Calculated properties

When GeSi5N8 in I-4 (uniaxially strained by -2% along [110]) is calculated with GFN1-xTB (tight binding), the strain energy Es is 3.669 meV/atom and the stress along the uniaxial loading direction (positive for tension) is -5.450 GPa.
We ran MACE-MPA-0 (machine-learned potential) on ZnCdS2 in P-4m2 (uniaxially strained by -4.5% along [100]) and found that its strain energy Es is 10.21 meV/atom and its stress along the uniaxial loading direction (positive for tension) is -3.186 GPa.
When Zr3HfO8 in I-42m ((001) biaxial strain, ε = -2.4%) is calculated with GGA-PBE, the strain energy Es is 22.91 meV/atom and the average in-plane normal stress (+ tensile, − compressive) is -13.76 GPa.
We ran PET-OMat-S (machine-learned potential) on Co12Mo2NbTa in P-6m2 (ε_biax = +1% in the (0001) plane, all other strains zero) and found that its strain energy Es is 4.066 meV/atom and its average in-plane normal stress (+ tensile, − compressive) is 5.404 GPa.